| crystal | space group | case | functional | remark | result |
|---|---|---|---|---|---|
| MoNi2Zn | - | (110)-oriented film, thickness ≈ 7 Å, W substituted for the outermost Mo | vdW-DF-cx | - | D(E) averaged from about 0.2 eV below to about 0.2 eV above E_F 0.689 states/eV per atom |
| Au2GaSn2(010) surface | #36 | t_film = 13.0 Å | HSE06 | - | D(E) averaged from about 0.2 eV below to about 0.2 eV above E_F 0.259 states/eV per atom |
| NbW4Mo | C2/m | (100) surface, 3.9 Å film | PBEsol | - | D(E) averaged from about 0.2 eV below to about 0.2 eV above E_F 1.015 states/eV per atom |
| VWMoRu | F-43m | (110) surface, 8.7 Å film | r2SCAN+SOC | - | D(E) averaged from about 0.2 eV below to about 0.2 eV above E_F 0.855 states/eV per atom |
| TaSnSe2 | P-6m2 | (11-20) surface, 10.2 Å film | HSE06 | doubtful | D(E) averaged from about 0.2 eV below to about 0.2 eV above E_F 0.333 states/eV per atom |
| MnFeCoPd | #99 | - | BLYP | - | D(E) averaged from about 0.2 eV below to about 0.2 eV above E_F 1.281 states/eV per atom; average Fermi velocity 2.068 10⁵ m/s; degree of spin polarisation around E_F 26.91 %; max. atomic spin moment m_s 2.735 μB |
| ordered Zr0.5Ti0.5As(11-20) surface | #164 | t_film = 3.7 Å | HSE06 | - | D(E) averaged from about 0.2 eV below to about 0.2 eV above E_F 0.372 states/eV per atom |
| NbTe2 | #187 | atomically thin sheet, N = 2 layers | v2-sregTM | - | D(E) averaged from about 0.2 eV below to about 0.2 eV above E_F 0.984 states/eV per atom |
| CaScTaIr2 | - | (100)-oriented film, thickness ≈ 9 Å, Ru substituted for the outermost Ir | r2SCAN | - | D(E) averaged from about 0.2 eV below to about 0.2 eV above E_F 0.727 states/eV per atom |
| VAu8 | I4/mmm | (001) surface, 6.0 Å film | PBEsol | not the ground state | D(E) averaged from about 0.2 eV below to about 0.2 eV above E_F 0.827 states/eV per atom; degree of spin polarisation around E_F 53.37 %; max. atomic spin moment m_s 2.568 μB |
| SrMgLaIn | #216 | - | HSE03 | - | D(E) averaged from about 0.2 eV below to about 0.2 eV above E_F 0.560 states/eV per atom; average Fermi velocity 3.836 10⁵ m/s |
| VIr2(101) surface | #141 | t_film = 7.4 Å | LDA | - | D(E) averaged from about 0.2 eV below to about 0.2 eV above E_F 0.956 states/eV per atom; max. atomic spin moment m_s 0.002 μB |
| TiRuRhZn | - | (110)-oriented film, thickness ≈ 8 Å, Ir substituted for the outermost Rh | optB86b-vdW | - | D(E) averaged from about 0.2 eV below to about 0.2 eV above E_F 0.639 states/eV per atom |
| Hf4GeC2Bi(11-20) surface | #187 | t_film = 5.0 Å | r2SCAN | - | D(E) averaged from about 0.2 eV below to about 0.2 eV above E_F 0.556 states/eV per atom |
| La5AgIn4 | #123 | - | r2SCAN | - | D(E) averaged from about 0.2 eV below to about 0.2 eV above E_F 0.769 states/eV per atom |
| Nb5Ge(010) surface | #65 | t_film = 6.8 Å | r2SCAN+SOC | - | D(E) averaged from about 0.2 eV below to about 0.2 eV above E_F 1.126 states/eV per atom |
| LaIr2B2C(100) surface | #139 | t_film = 7.7 Å | r2SCAN | - | D(E) averaged from about 0.2 eV below to about 0.2 eV above E_F 0.401 states/eV per atom |
| Sr3Zn2Sn4 | - | (110)-oriented film, ≈9-Å-thick layer with the outermost Sn substituted by Ge, indices in the ordered crystal's lattice basis | r2SCAN | - | D(E) averaged from about 0.2 eV below to about 0.2 eV above E_F 0.386 states/eV per atom |
| Ti3Al(001) surface | #59 | t_film = 10.1 Å | LDA | - | D(E) averaged from about 0.2 eV below to about 0.2 eV above E_F 1.213 states/eV per atom |
| NiCuAl2(110) surface | #225 | t_film = 6.2 Å | vdW-DF2 | - | D(E) averaged from about 0.2 eV below to about 0.2 eV above E_F 0.390 states/eV per atom |
| La2AuCu | #31 | - | optB86b-vdW | - | D(E) averaged from about 0.2 eV below to about 0.2 eV above E_F 0.752 states/eV per atom |
| Fe7Si | I4/mmm | (100) surface, 7.9 Å film | HISS | - | D(E) averaged from about 0.2 eV below to about 0.2 eV above E_F 0.247 states/eV per atom; degree of spin polarisation around E_F -10.07 %; max. atomic spin moment m_s 3.081 μB |
| AuCu2 | I4/mmm | (110) surface, 8.6 Å film | r2SCAN+SOC | - | D(E) averaged from about 0.2 eV below to about 0.2 eV above E_F 0.297 states/eV per atom |
| SrHfIr2Al(100) surface | #119 | t_film = 17.0 Å | optB88-vdW | doubtful | D(E) averaged from about 0.2 eV below to about 0.2 eV above E_F 0.498 states/eV per atom |